Simulation summary

| formula | symmetry | measured | theory | result |
|---|---|---|---|---|
| monoclinic U2Y3O10 | No. 12 | - | r2SCAN meta-GGA | B_0 193 GPa |
| Föppl-structure Li2O2 | - | density = 2.31 g/cm³ (hexagonal, 298 K) | r2SCAN meta-GGA | crystallographic density D_x 2.39 g/cm^3; formation energy with respect to competing phases -34 meV per atom; E_coh per atom 3.74 eV atom⁻¹ |